When a CuSn₂GaO₄(100) slab (C2/m, No. 12) (thickness t = 5.6 Å) is calculated with r2SCAN, the calculated E_gap is 2.07 eV. When ordered Zr₀.₅Ti₀.₅SnSe₄ (P2, No. 3) is calculated with MS1, the calculated E_gap is 0.25 eV.